Relaxed structures from a DFT study of a Ga vacancy near the interface of Al2O3 on As-terminated In0.5Ga0.5As(001)

They can include metastable forms and reference structures, such as a clean host or a free molecule. Learned potentials proposed many of the starting structures, and made any amorphous part.

A periodic cell (Al58As56Ga23H4In24O81, charge +1), relaxed in r2SCAN:
246
Lattice="11.849 0 0 0 11.7451 0 -0.5169 -0.4714 31.2563" pbc="T T T"
As 0.892 0.786 0.221
As 7.958 2.11 0.222
As 4.137 4.83 0.24
As 8.095 7.831 0.278
As 10.734 5.035 0.442
H 5.253 5.853 0.389
As 0.717 6.739 0.554
As 3.41 9.432 0.69
As 9.592 9.778 0.687
In 11.76 2.825 1.51
In 5.789 3.066 1.604
In 5.764 8.816 1.586
Ga 2.588 11.552 1.639
Ga 8.521 0.073 1.776
Ga 2.63 5.876 1.92
Ga 9.016 6.076 1.867
In 11.711 8.845 2.045
As 4.203 1.369 2.95
As 10.092 1.461 3.115
As 7.398 4.534 3.082
As 1.381 4.209 3.255
As 4.169 7.323 3.256
As 7.235 10.243 3.253
As 10.157 7.375 3.546
As 1.378 10.44 3.526
Ga 3.204 3.129 4.299
Ga 8.701 2.939 4.517
In 5.681 0.02 4.701
In 5.757 5.829 4.691
Ga 2.767 8.78 4.739
In 11.71 5.713 4.82
Ga 8.679 8.839 4.793
In 11.663 0.359 5.009
As 7.418 1.394 6.075
As 10.041 4.23 6.148
As 4.24 4.231 6.172
As 1.48 7.224 6.184
As 7.336 7.275 6.183
As 10.111 10.269 6.173
As 4.172 10.209 6.255
In 11.707 2.398 7.155
In 5.814 2.715 7.629
Ga 2.758 5.653 7.593
Ga 8.705 5.74 7.598
In 11.665 8.692 7.596
Ga 8.712 11.622 7.634
As 2.688 -0.102 7.659
In 5.749 8.657 7.724
As 1.358 4.01 8.817
As 10.127 1.329 9.013
As 4.227 1.2 9.14
As 7.352 4.26 9.087
As 4.145 7.085 9.06
As 10.099 7.169 9.072
As 7.391 10.129 9.106
As 1.49 10.065 9.155
In -0.172 5.531 10.401
In 11.665 -0.138 10.538
Ga 2.751 2.742 10.459
Ga 8.773 2.784 10.487
In 5.73 5.677 10.591
Ga 2.838 8.505 10.583
Ga 8.743 8.644 10.566
In 5.839 11.505 10.673
As 1.367 7.032 11.926
As 1.409 1.342 11.98
As 7.424 1.373 12.004
As 4.123 4.153 11.999
As 10.111 4.165 12.013
As 7.33 7.181 12.001
As 4.204 9.982 12.011
As 10.121 10.112 12.022
Ga 2.806 11.538 13.297
Ga 8.687 5.66 13.384
Ga 8.801 -0.065 13.474
In 5.809 2.782 13.532
Ga 2.688 5.587 13.452
In -0.156 8.557 13.455
In -0.155 2.747 13.594
In 5.785 8.581 13.619
As 4.156 1.195 14.773
As 9.992 7.089 14.849
As 1.431 10.177 14.772
As 4.016 7.043 14.896
As 7.444 10.234 14.878
As 7.33 4.372 15.024
As 10.142 1.296 15.139
As 1.402 4.197 15.127
Ga 2.865 8.803 16.229
Ga 8.805 8.731 16.298
In 5.643 -0.247 16.362
Ga 2.795 2.47 16.399
Ga 8.7 2.889 16.459
In 11.538 5.739 16.475
In 5.528 5.673 16.562
In -0.075 11.449 16.591
As 0.774 7.929 17.477
As 6.597 7.931 17.487
H 8.425 0.298 17.747
As 4.556 3.487 17.742
As 2.127 0.527 17.764
As 7.315 1.334 17.767
As 4.663 9.547 17.821
As 10.657 9.413 17.91
As 9.976 4.49 18.231
H 1.111 7.645 18.928
Al 3.004 3.949 19.426
O 9.62 -0.259 19.731
O 1.4 4.662 19.739
O 6.868 5.894 19.817
O -0.009 1.957 19.941
Al -0.171 3.744 19.851
Al 6.911 7.844 19.894
Al 8.623 5.707 19.962
Al 1.565 1.047 20.054
Al 7.452 1.743 20.2
O 6.934 9.621 20.164
O 4.537 0.344 20.307
O 8.766 7.483 20.392
Al 10.4 1.046 20.489
O 9.125 2.328 20.515
O 3.813 5.163 20.544
Al 8.339 10.662 20.503
O 2.741 2.48 20.595
O 6.079 2.788 20.71
Al 5.646 10.829 20.654
Al 4.48 1.955 20.764
Al 5.464 5.752 20.869
O 7.145 0.163 20.968
Al 2.123 5.842 21.029
O 5.448 7.521 21.079
O 1.134 -0.117 21.269
O 2.632 7.518 21.407
O 11.14 3.863 21.578
O 8.733 4.959 21.593
O 0.378 6.395 21.588
Al 9.841 8.239 21.655
O -0.311 8.895 21.84
O 9.12 9.863 21.875
Al 9.326 3.324 22.006
Al 4.139 8.32 22.013
O 4.739 10.038 22.025
O 10.492 0.742 22.272
O 6.227 5.134 22.399
Al 1.078 7.857 22.382
Al 0.648 10.407 22.361
O 4.385 2.66 22.497
Al 6.16 3.333 22.46
O 1.975 4.766 22.492
O 7.781 2.558 22.64
Al 0.172 4.994 22.616
Al 2.701 3.215 22.787
Al 7.912 5.9 22.911
O 9.274 7.162 22.987
O 1.931 9.404 23.028
Al 9.729 10.847 23.21
Al 11.399 1.845 23.336
O 1.229 2.419 23.323
Al 4.783 10.98 23.587
O 5.88 0.754 23.74
O 10.09 3.005 23.666
O 4.097 7.726 23.722
O 11.405 10.732 23.812
O 8.466 0.017 24.008
Al 7.47 1.474 24
O 3.525 0.519 24.127
O 1.229 7.303 24.084
O 7.078 7.056 24.237
O 6.093 3.166 24.312
O 11.437 5.175 24.307
Al 4.626 1.945 24.438
O 8.301 4.856 24.374
O 6.127 10.014 24.38
O 9.05 9.431 24.531
O 3.207 3.306 24.63
Al 8.801 7.709 24.628
Al 2.572 8.572 24.562
Al 5.383 7.194 24.796
Al 9.946 4.303 24.886
O 3.757 9.972 24.857
O -0.069 1.403 25.025
Al 7.713 10.444 24.967
Al 6.666 4.643 25.102
Al 1.496 2.388 25.229
O 5.1 5.49 25.277
Al 0.806 6.089 25.314
Al -0.15 -0.293 25.395
Al 3.006 -0.296 25.678
O 7.892 1.671 25.79
Al 3.593 4.622 25.818
O 2.459 5.898 25.949
O 1.339 10.742 25.941
O 9.557 6.955 25.969
Al 5.311 9.854 25.998
O 2.44 1.301 26.293
O 4.926 1.973 26.263
O 0.951 3.681 26.257
O 5.316 8.097 26.335
O 2.223 8.439 26.325
O 9.846 3.461 26.433
O 10.295 0.018 26.478
Al 9.527 1.661 26.576
O 7.103 10.261 26.605
Al 6.548 2.337 26.741
O 6.811 4.103 26.753
O 0.29 6.707 26.898
O 4.398 11.105 26.894
Al 10.584 7.531 27.251
O 11.133 9.236 27.273
Al 1.124 9.551 27.344
Al 3.485 2.041 27.539
O 3.497 3.859 27.46
Al 2.119 6.985 27.479
Al 1.068 3.657 27.995
Al 10.608 10.81 27.988
Al 5.181 7.62 28.068
O 9.364 1.929 28.35
Al 9.665 3.709 28.267
O 3.806 6.527 28.258
Al 7.676 10.016 28.27
O 6.886 2.014 28.406
Al 6.734 4.846 28.354
O 8.389 8.463 28.39
O 0.445 11.126 28.383
O 6.568 6.582 28.456
O 1.835 2.135 28.627
O 11.315 4.089 28.707
O 1.647 5.273 28.744
O 1.757 8.449 28.671
O 9.037 11.111 28.729
Al 4.732 11.216 28.658
O 8.443 4.902 28.781
O 4.675 9.152 28.825
O 4.436 1.338 28.907
O 10.326 6.747 28.85
Al 3.582 4.895 28.983
O 6.53 11.171 29.024
Al 8.426 6.859 29.107
Al 7.992 0.808 29.184
O 5.402 4.09 29.223
O 2.955 11.045 29.202
Al 1.532 0.465 29.343
Al -0.139 5.701 29.431
Al 3.024 9.285 29.608
Al 5.668 2.35 29.675
H 9.518 9.522 30.523

A periodic cell (Al58As56Ga23H4In24O81, charge -1), relaxed in r2SCAN:
246
Lattice="11.849 0 0 0 11.7451 0 -0.5169 -0.4714 31.2563" pbc="T T T"
As 7.988 2.124 0.22
As 0.919 0.799 0.26
As 4.144 4.819 0.255
As 8.105 7.848 0.269
As 10.815 5.078 0.441
H 5.274 5.83 0.386
As 0.806 6.8 0.601
As 3.403 9.403 0.689
As 9.621 9.787 0.678
In 0.021 2.898 1.574
In 5.758 8.819 1.613
Ga 2.677 11.559 1.647
In 5.718 2.982 1.662
Ga 8.57 0.103 1.778
Ga 9.023 6.069 1.841
Ga 2.654 5.828 2.001
In 11.71 8.85 2.081
As 4.101 1.391 2.997
As 7.393 4.504 3.049
As 10.155 1.488 3.113
As 7.281 10.249 3.233
As 1.532 4.134 3.348
As 4.205 7.309 3.285
As 10.152 7.354 3.546
As 1.411 10.44 3.52
Ga 8.715 2.932 4.507
In 5.669 0.039 4.611
In 5.739 5.744 4.714
In 11.761 5.659 4.72
Ga 2.777 8.765 4.746
Ga 8.69 8.836 4.803
Ga 2.644 2.428 4.886
In -0.081 0.418 5.019
As 7.387 1.407 6.055
As 4.151 4.169 6.07
As 10.057 4.256 6.124
As 10.137 10.303 6.127
As 1.476 7.198 6.168
As 7.329 7.267 6.153
As 4.194 10.229 6.227
In 11.683 2.408 7.155
Ga 2.825 5.627 7.537
In 11.677 8.71 7.544
Ga 8.709 -0.104 7.58
As 2.7 -0.037 7.567
In 5.782 2.817 7.557
Ga 8.714 5.764 7.572
In 5.748 8.656 7.693
As 1.369 4.026 8.8
As 10.101 1.333 9.016
As 4.237 1.237 9.084
As 7.369 4.27 9.07
As 4.136 7.102 9.051
As 10.116 7.193 9.052
As 1.508 10.086 9.102
As 7.398 10.136 9.076
Ga 2.751 2.743 10.423
In -0.17 5.536 10.365
In -0.172 -0.146 10.485
Ga 8.76 2.787 10.478
In 5.732 5.687 10.55
Ga 2.82 8.528 10.55
Ga 8.748 8.655 10.534
In 5.821 11.516 10.61
As 1.364 7.037 11.912
As 1.406 1.342 11.958
As 7.402 1.368 11.99
As 4.123 4.164 11.98
As 10.11 4.177 12
As 7.332 7.187 11.982
As 4.199 9.998 11.989
As 10.126 10.125 12.004
Ga 2.803 -0.198 13.277
Ga 8.794 -0.063 13.447
Ga 2.686 5.594 13.429
Ga 8.686 5.668 13.364
In -0.161 8.559 13.428
In 5.797 2.788 13.507
In -0.155 2.753 13.564
In 5.782 8.593 13.58
As 4.148 1.203 14.769
As 9.989 7.094 14.842
As 1.431 10.175 14.759
As 4.017 7.056 14.882
As 7.444 10.234 14.867
As 7.327 4.374 15.011
As 10.14 1.302 15.121
As 1.402 4.195 15.119
Ga 2.866 8.807 16.22
Ga 8.805 8.735 16.289
In 5.643 11.497 16.34
Ga 2.79 2.472 16.396
Ga 8.694 2.887 16.439
In 5.529 5.682 16.538
In 11.536 5.739 16.46
In -0.08 11.45 16.566
As 0.77 7.931 17.474
As 6.595 7.935 17.492
As 4.553 3.502 17.738
H 8.422 0.303 17.751
As 2.111 0.527 17.759
As 7.311 1.338 17.764
As 4.666 9.556 17.823
As 10.656 9.417 17.905
As 9.974 4.499 18.239
H 1.101 7.64 18.926
Al 2.999 3.949 19.42
O 9.62 -0.252 19.745
O 1.397 4.667 19.746
O 6.87 5.894 19.825
O -0.015 1.964 19.949
Al -0.177 3.751 19.857
Al 6.91 7.843 19.895
Al 1.559 1.049 20.046
Al 8.627 5.707 19.971
Al 7.448 1.743 20.195
O 6.937 9.619 20.178
O 4.534 0.345 20.323
O 8.767 7.484 20.399
Al 10.398 1.054 20.502
O 9.117 2.33 20.528
O 3.81 5.165 20.546
Al 8.34 10.665 20.51
O 2.738 2.474 20.559
O 6.075 2.783 20.718
Al 5.643 10.827 20.655
Al 4.468 1.96 20.763
Al 5.462 5.751 20.869
O 7.142 0.164 20.967
Al 2.123 5.843 21.031
O 5.445 7.52 21.082
O 1.129 -0.112 21.27
O 2.632 7.52 21.408
O 11.137 3.869 21.587
O 8.728 4.963 21.607
O 0.378 6.398 21.591
Al 9.841 8.24 21.661
O -0.311 8.897 21.841
O 9.123 9.866 21.881
Al 9.321 3.327 22.019
Al 4.14 8.319 22.02
O 4.739 10.036 22.032
O 10.494 0.751 22.285
O 6.219 5.133 22.4
Al 1.08 7.862 22.382
Al 0.646 10.411 22.366
O 4.368 2.671 22.493
Al 6.151 3.331 22.466
O 1.975 4.777 22.501
Al 0.17 5 22.624
O 7.777 2.564 22.655
Al 2.705 3.24 22.838
Al 7.902 5.904 22.924
O 9.275 7.163 22.993
O 1.932 9.408 23.03
Al 9.724 10.844 23.225
Al 11.399 1.855 23.349
O 1.228 2.437 23.341
Al 4.779 10.98 23.597
O 5.872 0.757 23.738
O 10.089 3.014 23.677
O 4.096 7.721 23.727
O 11.401 10.726 23.818
O 8.458 0.02 24.01
Al 7.459 1.477 24.013
O 3.522 0.518 24.139
O 1.229 7.307 24.079
O 7.075 7.074 24.226
O 6.08 3.162 24.313
O 11.433 5.181 24.312
O 8.287 4.859 24.388
O 6.124 10.021 24.388
Al 4.623 1.94 24.463
O 9.047 9.437 24.532
Al 8.8 7.713 24.633
Al 2.568 8.572 24.576
O 3.214 3.31 24.651
Al 5.383 7.19 24.803
Al 9.941 4.313 24.903
O 3.756 9.969 24.862
O -0.06 1.39 25.026
Al 7.71 10.449 24.978
Al 6.661 4.619 25.127
Al 1.49 2.381 25.255
O 5.105 5.486 25.289
Al 0.801 6.104 25.317
Al -0.152 -0.303 25.407
Al 3.008 -0.301 25.696
O 7.876 1.663 25.801
Al 3.592 4.625 25.852
O 2.448 5.891 25.949
O 1.341 10.733 25.941
O 9.557 6.95 25.965
Al 5.313 9.849 26.012
O 2.444 1.298 26.306
O 4.923 1.969 26.278
O 0.941 3.671 26.272
O 5.316 8.091 26.338
O 2.219 8.427 26.333
O 9.831 3.455 26.437
O 10.287 0.015 26.476
Al 9.512 1.655 26.591
O 7.102 10.255 26.611
Al 6.54 2.316 26.782
O 6.805 4.082 26.772
O 0.275 6.72 26.883
O 4.402 11.103 26.898
Al 10.57 7.525 27.27
O 11.127 9.234 27.274
Al 1.121 9.545 27.355
O 3.492 3.857 27.48
Al 2.088 6.963 27.512
Al 3.472 2.039 27.577
Al 1.06 3.668 28.015
Al 10.605 10.807 27.997
Al 5.167 7.608 28.076
Al 9.657 3.698 28.283
O 3.795 6.513 28.257
Al 7.675 10.002 28.28
O 9.366 1.92 28.353
O 6.885 1.986 28.433
Al 6.728 4.839 28.375
O 8.398 8.447 28.357
O 0.442 11.129 28.379
O 6.557 6.575 28.455
O 1.83 2.135 28.635
O 11.304 4.077 28.709
O 1.746 8.445 28.676
O 9.032 11.101 28.726
Al 4.726 11.205 28.673
O 8.437 4.893 28.788
O 1.63 5.28 28.75
O 4.659 9.142 28.816
O 4.44 1.328 28.923
O 10.315 6.737 28.862
Al 3.568 4.893 29.022
O 6.521 11.14 29.035
Al 8.422 6.863 29.132
Al 8.001 0.796 29.23
O 5.404 4.072 29.23
O 2.944 11.036 29.192
Al 1.52 0.46 29.376
Al -0.212 5.662 29.542
Al 3.013 9.277 29.623
Al 5.672 2.338 29.723
H 9.599 9.497 30.524

A periodic cell (Al58As56Ga23H4In24O81, charge -3), relaxed in r2SCAN:
246
Lattice="11.849 0 0 0 11.7451 0 -0.5169 -0.4714 31.2563" pbc="T T T"
As 0.933 0.737 0.222
As 7.923 2.078 0.238
As 4.122 4.636 0.167
As 8.126 7.744 0.24
As 10.656 4.818 0.38
H 5.246 5.639 0.372
As 0.676 6.507 0.512
As 3.478 9.355 0.631
As 9.618 9.696 0.644
In 11.79 2.745 1.599
In 5.783 8.702 1.607
Ga 2.633 11.452 1.653
Ga 8.536 -0.009 1.79
In 5.7 2.863 1.77
Ga 9.002 5.916 1.847
Ga 2.634 5.678 1.895
In 11.695 8.614 1.947
As 4.075 1.253 3.076
As 10.089 1.365 3.138
As 7.387 4.393 3.115
As 4.198 7.134 3.167
As 7.265 10.161 3.228
As 1.422 4.112 3.298
As 1.406 10.116 3.355
As 10.127 7.248 3.519
Ga 8.671 2.798 4.62
In 5.718 5.684 4.73
Ga 2.921 8.644 4.721
In 5.585 11.53 4.742
In 11.67 -0.047 4.764
Ga 2.737 2.667 4.758
In 11.731 5.633 4.816
Ga 8.678 8.739 4.808
As 7.278 1.33 6.098
As 4.164 4.162 6.179
As 10.021 4.208 6.178
As 1.469 7.191 6.173
As 7.288 7.217 6.184
As 10.087 10.172 6.219
As 1.565 1.163 6.272
As 3.946 10.216 6.266
In -0.106 2.708 7.52
Ga 8.676 -0.104 7.605
Ga 2.798 5.687 7.607
Ga 8.679 5.739 7.617
In 5.643 8.744 7.564
In 5.682 2.677 7.741
In -0.072 8.73 7.716
As 3.975 1.162 9.008
As 1.626 10.251 8.991
As 10.102 1.308 9.065
As 1.416 4.234 9.072
As 7.328 4.253 9.086
As 4.131 7.176 9.076
As 10.065 7.214 9.07
As 7.3 10.171 9.079
In 5.688 -0.066 10.527
Ga 2.866 2.753 10.482
Ga 8.743 2.79 10.496
In 5.702 5.719 10.547
In 11.639 5.691 10.517
Ga 2.689 8.642 10.49
Ga 8.689 8.711 10.523
In -0.106 11.51 10.456
As 1.392 1.366 11.961
As 7.373 1.378 12.007
As 10.084 4.197 12.044
As 1.374 7.14 12.02
As 7.307 7.214 11.995
As 4.18 10.039 11.967
As 10.095 10.168 12.019
As 4.122 4.243 12.07
Ga 2.793 -0.168 13.268
Ga 8.773 -0.035 13.447
Ga 8.664 5.707 13.379
In 5.8 2.828 13.517
Ga 2.677 5.659 13.492
In -0.185 8.646 13.475
In -0.141 2.765 13.563
In 5.741 8.641 13.554
As 4.141 1.237 14.785
As 1.439 10.236 14.822
As 9.974 7.132 14.871
As 7.431 10.249 14.876
As 7.323 4.407 15.048
As 4.013 7.112 14.958
As 10.144 1.329 15.134
As 1.397 4.216 15.159
In 5.642 -0.223 16.329
Ga 8.799 8.773 16.309
Ga 2.853 8.852 16.292
Ga 2.788 2.491 16.416
Ga 8.708 2.911 16.423
In 11.535 5.775 16.464
In -0.083 -0.248 16.603
In 5.54 5.71 16.571
As 0.752 7.963 17.523
As 6.59 7.975 17.524
H 8.431 0.32 17.73
As 7.327 1.361 17.743
As 2.117 0.569 17.816
As 4.561 3.488 17.799
As 10.646 9.454 17.942
As 4.691 9.62 17.897
As 9.981 4.526 18.253
H 1.061 7.647 18.976
Al 2.991 3.979 19.433
O 9.607 -0.222 19.756
O 1.396 4.694 19.754
O 6.887 5.904 19.836
Al -0.182 3.777 19.858
Al 6.924 7.855 19.905
O -0.006 1.988 19.979
Al 8.644 5.719 19.972
Al 1.571 1.081 20.091
Al 7.476 1.757 20.154
O 6.948 9.621 20.205
O 4.508 0.401 20.329
O 8.776 7.496 20.409
Al 10.404 1.071 20.505
O 9.135 2.349 20.533
Al 8.326 10.688 20.518
O 3.815 5.191 20.556
Al 5.601 10.836 20.56
Al 4.514 2.035 20.694
O 2.723 2.539 20.684
O 6.138 2.829 20.697
O 7.114 0.186 20.919
Al 5.477 5.76 20.874
Al 2.126 5.871 21.035
O 5.456 7.526 21.088
O 1.135 -0.084 21.306
O 2.632 7.549 21.399
O 11.146 3.889 21.594
O 8.746 4.976 21.612
O 0.384 6.417 21.599
Al 9.847 8.268 21.654
O -0.304 8.92 21.844
O 9.131 9.894 21.884
Al 9.339 3.342 22.024
Al 4.148 8.341 21.997
O 4.729 10.058 21.989
O 10.5 0.759 22.288
O 6.243 5.149 22.407
Al 1.083 7.881 22.382
Al 0.649 10.428 22.381
O 4.432 2.695 22.467
Al 6.192 3.344 22.452
O 1.992 4.792 22.494
Al 0.191 5.01 22.627
O 7.809 2.574 22.665
Al 2.717 3.21 22.684
Al 7.928 5.92 22.919
O 9.295 7.185 22.986
O 1.934 9.423 23.031
Al 9.738 10.877 23.22
Al 11.422 1.868 23.334
O 1.243 2.456 23.286
Al 4.799 11.001 23.552
O 5.893 0.766 23.743
O 10.112 3.021 23.684
O 4.107 7.736 23.703
O 11.407 10.741 23.829
O 8.47 0.045 24.012
Al 7.47 1.504 24.028
O 3.535 0.537 24.094
O 1.241 7.32 24.076
O 7.095 7.088 24.213
O 6.118 3.166 24.304
O 11.444 5.195 24.31
O 6.137 10.026 24.349
Al 4.636 1.965 24.422
O 8.316 4.876 24.387
O 9.059 9.458 24.525
O 3.231 3.314 24.592
Al 8.816 7.736 24.62
Al 2.588 8.587 24.558
Al 5.397 7.196 24.769
O 3.774 9.99 24.829
Al 9.963 4.314 24.913
O -0.001 1.407 24.997
Al 7.714 10.463 24.951
Al 6.683 4.631 25.107
Al 1.545 2.411 25.188
O 5.122 5.491 25.253
Al 0.825 6.103 25.307
Al -0.123 -0.27 25.408
Al 3.03 -0.277 25.656
O 7.889 1.675 25.82
Al 3.603 4.625 25.796
O 2.485 5.917 25.918
O 9.581 6.977 25.946
O 1.37 10.75 25.92
Al 5.322 9.862 25.975
O 4.94 1.993 26.249
O 0.987 3.706 26.213
O 2.469 1.321 26.265
O 5.328 8.103 26.295
O 2.253 8.45 26.314
O 10.324 0.064 26.481
O 9.859 3.466 26.456
Al 9.514 1.683 26.624
O 7.111 10.256 26.582
Al 6.547 2.337 26.787
O 6.824 4.099 26.75
O 0.302 6.741 26.869
O 4.425 11.131 26.857
Al 10.59 7.561 27.243
O 11.153 9.266 27.25
Al 1.153 9.569 27.339
O 3.501 3.868 27.437
Al 3.496 2.048 27.538
Al 2.14 6.984 27.479
Al 1.116 3.682 27.957
Al 5.204 7.629 28.035
Al 10.631 10.835 27.995
O 3.84 6.53 28.229
Al 7.701 10.015 28.25
Al 9.7 3.714 28.341
Al 6.766 4.871 28.341
O 8.443 8.466 28.329
O 9.378 1.942 28.386
O 6.893 2.021 28.441
O 6.597 6.605 28.395
O 0.475 11.146 28.351
O 1.851 2.144 28.594
Al 4.75 11.226 28.634
O 11.369 4.109 28.667
O 8.471 4.933 28.746
O 1.678 5.326 28.671
O 1.777 8.456 28.651
O 9.046 11.124 28.704
O 10.363 6.76 28.827
O 4.698 9.17 28.751
O 4.459 1.347 28.887
Al 3.629 4.898 28.98
O 6.544 11.159 28.995
Al 8.462 6.878 29.114
Al 7.984 0.804 29.24
O 5.431 4.114 29.185
O 2.973 11.045 29.153
Al 1.551 0.471 29.36
Al -0.09 5.723 29.394
Al 3.062 9.285 29.592
Al 5.658 2.375 29.736
H 9.57 9.418 30.479

A periodic cell (Al58As56Ga23H4In24O81, charge -2, net moment 1 μB), relaxed in r2SCAN:
246
Lattice="11.849 0 0 0 11.7451 0 -0.5169 -0.4714 31.2563" pbc="T T T"
As 0.927 0.738 0.219
As 7.931 2.072 0.239
As 4.126 4.671 0.179
As 8.116 7.734 0.252
As 10.64 4.815 0.392
H 5.239 5.688 0.378
As 0.662 6.494 0.507
As 3.475 9.353 0.631
As 9.601 9.694 0.646
In 11.786 2.743 1.591
In 5.783 8.703 1.594
Ga 2.635 11.456 1.628
In 5.715 2.905 1.73
Ga 8.521 -0.006 1.779
Ga 2.623 5.686 1.898
Ga 8.997 5.92 1.86
In 11.677 8.599 1.922
As 4.093 1.282 3.028
As 10.076 1.373 3.135
As 7.384 4.408 3.129
As 4.187 7.147 3.177
As 7.252 10.164 3.232
As 1.41 4.112 3.302
As 1.383 10.117 3.318
As 10.117 7.257 3.53
Ga 8.672 2.807 4.623
Ga 2.799 2.687 4.714
In 5.712 5.699 4.735
Ga 2.843 8.635 4.691
In 5.607 11.607 4.702
In 11.638 11.664 4.73
In 11.724 5.637 4.817
Ga 8.667 8.752 4.814
As 7.282 1.353 6.111
As 1.562 1.173 6.187
As 4.174 4.165 6.181
As 10.038 4.196 6.187
As 1.453 7.192 6.182
As 7.265 7.241 6.194
As 3.985 10.205 6.183
As 10.081 10.169 6.229
Ga 8.674 -0.098 7.603
In -0.086 2.689 7.582
Ga 2.798 5.686 7.598
Ga 8.675 5.742 7.639
In -0.08 8.731 7.734
In 5.634 8.758 7.65
In 5.682 2.685 7.762
As 3.97 1.163 9.003
As 1.634 10.251 8.981
As 10.099 1.296 9.076
As 1.433 4.239 9.081
As 7.328 4.257 9.097
As 4.111 7.171 9.089
As 10.059 7.216 9.078
As 7.304 10.197 9.099
In 5.678 -0.05 10.55
Ga 2.879 2.751 10.5
Ga 8.745 2.794 10.514
In 11.634 5.69 10.529
Ga 2.676 8.65 10.511
Ga 8.688 8.713 10.545
In -0.094 11.506 10.472
In 5.705 5.724 10.565
As 1.395 1.368 11.965
As 7.373 1.384 12.014
As 1.368 7.139 12.023
As 7.306 7.22 12.005
As 4.178 10.04 11.972
As 10.098 10.17 12.024
As 4.126 4.246 12.076
As 10.086 4.197 12.051
Ga 2.794 -0.167 13.279
Ga 8.664 5.707 13.391
Ga 8.774 -0.031 13.458
In 5.805 2.834 13.534
Ga 2.677 5.661 13.499
In -0.188 8.645 13.489
In -0.14 2.763 13.575
In 5.739 8.645 13.569
As 4.142 1.24 14.785
As 1.437 10.237 14.823
As 9.973 7.133 14.876
As 7.429 10.254 14.879
As 4.012 7.113 14.957
As 10.142 1.331 15.139
As 7.325 4.411 15.057
As 1.396 4.22 15.158
In 5.641 -0.217 16.338
Ga 8.794 8.774 16.313
Ga 2.853 8.854 16.292
Ga 2.789 2.497 16.417
Ga 8.711 2.917 16.439
In 11.535 5.775 16.471
In -0.082 -0.245 16.609
In 5.535 5.713 16.579
As 0.754 7.964 17.521
As 6.589 7.975 17.522
H 8.432 0.318 17.73
As 7.329 1.359 17.747
As 2.122 0.571 17.81
As 4.562 3.493 17.791
As 10.645 9.455 17.939
As 4.687 9.619 17.889
As 9.983 4.521 18.251
H 1.067 7.656 18.974
Al 2.995 3.975 19.435
O 9.609 -0.227 19.752
O 1.398 4.689 19.753
O 6.885 5.903 19.833
Al -0.177 3.77 19.858
Al 6.923 7.854 19.906
O -0.004 1.982 19.974
Al 8.641 5.718 19.971
Al 1.573 1.077 20.089
Al 7.474 1.756 20.161
O 6.947 9.622 20.2
O 4.512 0.394 20.325
O 8.775 7.494 20.407
Al 10.405 1.068 20.503
O 9.135 2.347 20.529
Al 8.328 10.685 20.517
O 3.817 5.187 20.558
Al 5.608 10.836 20.574
Al 4.511 2.023 20.708
O 2.728 2.532 20.679
O 6.13 2.824 20.699
O 7.118 0.184 20.927
Al 5.476 5.759 20.874
Al 2.127 5.866 21.036
O 5.456 7.526 21.087
O 1.137 -0.09 21.3
O 2.632 7.544 21.401
O 11.146 3.884 21.593
O 8.746 4.974 21.609
O 0.384 6.413 21.599
Al 9.848 8.264 21.654
O -0.304 8.917 21.843
O 9.131 9.889 21.883
Al 9.339 3.339 22.021
Al 4.147 8.338 21.999
O 4.731 10.056 21.994
O 10.5 0.756 22.285
O 6.243 5.147 22.407
Al 1.083 7.876 22.384
Al 0.652 10.424 22.377
O 4.429 2.687 22.474
Al 6.19 3.343 22.453
O 1.989 4.786 22.495
Al 0.189 5.008 22.626
O 7.806 2.571 22.661
Al 2.715 3.208 22.694
Al 7.929 5.918 22.918
O 9.297 7.181 22.987
O 1.935 9.419 23.032
Al 9.739 10.873 23.218
Al 11.42 1.863 23.334
O 1.244 2.445 23.291
Al 4.799 10.997 23.557
O 5.894 0.763 23.743
O 10.109 3.017 23.681
O 4.107 7.734 23.705
O 11.41 10.741 23.826
O 8.472 0.04 24.012
Al 7.472 1.499 24.022
O 3.535 0.533 24.099
O 1.24 7.315 24.079
O 7.096 7.085 24.214
O 6.118 3.164 24.306
O 11.444 5.19 24.311
Al 4.637 1.961 24.422
O 8.316 4.874 24.386
O 6.138 10.023 24.354
O 9.061 9.455 24.527
O 3.229 3.311 24.596
Al 8.817 7.733 24.62
Al 2.588 8.584 24.557
Al 5.399 7.196 24.77
O 3.773 9.985 24.833
Al 9.962 4.311 24.907
O -0.012 1.408 25.004
Al 7.716 10.46 24.953
Al 6.683 4.632 25.105
Al 1.54 2.407 25.191
O 5.123 5.491 25.255
Al 0.826 6.096 25.309
Al -0.124 -0.273 25.404
Al 3.028 -0.281 25.658
O 7.894 1.673 25.815
Al 3.606 4.623 25.795
O 2.486 5.913 25.923
O 1.367 10.748 25.924
O 9.578 6.976 25.951
Al 5.322 9.86 25.977
O 0.985 3.701 26.22
O 2.465 1.317 26.268
O 4.941 1.986 26.251
O 5.33 8.101 26.299
O 2.25 8.447 26.315
O 10.323 0.054 26.481
O 9.86 3.465 26.453
Al 9.521 1.678 26.613
O 7.112 10.257 26.586
O 6.823 4.098 26.75
Al 6.551 2.335 26.777
O 0.304 6.728 26.88
O 4.422 11.126 26.863
Al 10.593 7.555 27.241
O 11.153 9.258 27.256
Al 1.15 9.565 27.339
O 3.508 3.865 27.438
Al 3.499 2.045 27.534
Al 2.146 6.984 27.474
Al 1.112 3.674 27.962
Al 5.208 7.626 28.036
Al 10.63 10.829 27.992
O 3.841 6.53 28.233
Al 9.698 3.712 28.325
Al 6.764 4.862 28.342
Al 7.697 10.018 28.253
O 9.38 1.939 28.379
O 6.896 2.024 28.436
O 6.596 6.596 28.404
O 8.427 8.467 28.35
O 0.474 11.139 28.357
O 1.853 2.14 28.6
Al 4.751 11.224 28.635
O 11.364 4.107 28.673
O 1.682 5.315 28.679
O 1.778 8.451 28.653
O 9.049 11.121 28.71
O 8.47 4.925 28.751
O 10.357 6.759 28.829
O 4.703 9.166 28.759
O 4.458 1.345 28.889
Al 3.627 4.896 28.974
O 6.546 11.167 29
Al 8.454 6.871 29.107
Al 7.993 0.807 29.226
O 5.429 4.109 29.195
O 2.975 11.042 29.164
Al 1.552 0.468 29.354
Al -0.085 5.728 29.375
Al 3.064 9.28 29.588
Al 5.662 2.368 29.721
H 9.533 9.424 30.478
